Calculated properties

## reidite (ZrSiO₄), vanadium on the Si site, 1 in every 4 substituted
HSE06 results
substitutional energy: 0.90 eV